{"compound": "MnFeNiGa", "space_group": "F4̄3m, cubic", "system": "at 2.5 GPa", "method": "GGA-PBEsol", "lowest optical phonon at the zone centre (negative if imaginary) [cm⁻¹]": 218.0}
{"compound": "YZrSn₄", "space_group": "F4̄3m, cubic", "method": "DFT-LDA", "lowest optical phonon at the zone centre (negative if imaginary) [cm⁻¹]": -70.75}
{"compound": "BaSr₅SSe₃Te₂", "space_group": "Cm, monoclinic", "system": "-2.4% uniaxial strain along [100]", "method": "SevenNet-0 (machine-learned potential)", "lowest optical phonon at the zone centre (negative if imaginary) [cm⁻¹]": 40.08}
{"compound": "La₄Mg₃Ga", "space_group": "R3̄m, rhombohedral", "system": "+1.5% uniaxial strain along [1-100]", "method": "r2SCAN meta-GGA", "lowest optical phonon at the zone centre (negative if imaginary) [cm⁻¹]": 60.95}
{"compound": "HfRuNiSi₂", "space_group": "I4̄m2, tetragonal", "method": "HSE12", "lowest optical phonon at the zone centre (negative if imaginary) [cm⁻¹]": 118.5}
{"compound": "Ga₅AlP₂As₄", "space_group": "R3, rhombohedral", "system": "+3.6% uniaxial strain along [1-100]", "method": "GFN1-xTB (tight binding)", "lowest optical phonon at the zone centre (negative if imaginary) [cm⁻¹]": 54.55}
{"compound": "ordered Zn₀.₅Cd₀.₅O", "space_group": "P4/mmm, tetragonal", "system": "+2.4% uniaxial strain along [001]", "method": "PBEsol+U", "lowest optical phonon at the zone centre (negative if imaginary) [cm⁻¹]": -208.0}
{"compound": "ordered Ca₀.₈Ba₀.₂Te", "space_group": "I4/mmm, tetragonal", "method": "PET-OMAD-S (machine-learned potential)", "lowest optical phonon at the zone centre (negative if imaginary) [cm⁻¹]": 30.27}
{"compound": "Ag₂HgPbSTe₃", "space_group": "Cm, monoclinic", "method": "GGA-PBEsol", "lowest optical phonon at the zone centre (negative if imaginary) [cm⁻¹]": 25.56}
{"compound": "LaAuGa₆", "space_group": "P4/mmm, tetragonal", "system": "+2% biaxial strain in the (100) plane", "method": "PET-OMat-S (machine-learned potential)", "lowest optical phonon at the zone centre (negative if imaginary) [cm⁻¹]": 46.95}
{"compound": "ordered SrMgSi₀.₅Ge₀.₅", "space_group": "P4mm, tetragonal", "method": "PET-OMAD-S (machine-learned potential)", "lowest optical phonon at the zone centre (negative if imaginary) [cm⁻¹]": 94.81}
{"compound": "YCu2GeAs", "space_group": "I4mm", "system": "on the lattice of YRu2GeAs", "method": "MACE-MPA-0 (machine-learned potential)", "lowest optical phonon at the zone centre (negative if imaginary) [cm⁻¹]": -72.15}